Computed values

Calculations on NiTiNb2 (P4mm) with DFT (PBEsol) (remark: doubtful) yield a Fermi-surface average of vF of 1.897 10⁵ m/s.

Calculations on HfAu (P4/nmm) (on the lattice of TaAu) with MS-B86bl (remark: doubtful) yield a Fermi-surface average of vF of 4.019 10⁵ m/s.

With DFT-LDA, we obtain for NiZnMg2 (P4/mmm) (remark: doubtful) a Fermi-surface average of vF of 8.071 10⁵ m/s.

Calculations on Ag3Pd (I4/mmm) with DFT (PBEsol) (remark: doubtful) yield a Fermi-surface average of vF of 10.23 10⁵ m/s.

With DFT (r2SCAN), we obtain for Pd2CuMg (P4/mmm) a Fermi-surface average of vF of 7.933 10⁵ m/s.

Calculations on PdTi3 (I4/mmm) with DFT-LDA yield a Fermi-surface average of vF of 1.815 10⁵ m/s.

With DFT (PBEsol), we obtain for InCuSn2 (P4/mmm) (remark: doubtful) a Fermi-surface average of vF of 9.619 10⁵ m/s.

Calculations on BaIr2Cd (R-3m) with WC (remark: doubtful) yield a Fermi-surface average of vF of 2.782 10⁵ m/s.

Calculations on NiAs-type scandium monotelluride (P63/mmc) (+3% [11-20] uniaxial strain, lateral dimensions fixed) with r²SCAN+SOC (remark: doubtful) yield a Fermi-surface average of vF of 2.791 10⁵ m/s.

Calculations on Ag2InAu (P4mm) with HISS+SOC (remark: doubtful) yield a Fermi-surface average of vF of 12.64 10⁵ m/s.

Calculations on Al2CuNi (R3m) with hybrid DFT (HSE06) (remark: doubtful) yield a Fermi-surface average of vF of 7.859 10⁵ m/s.

Calculations on GaIrSr2 (R3m) with WC+SOC (remark: doubtful) yield a Fermi-surface average of vF of 3.457 10⁵ m/s.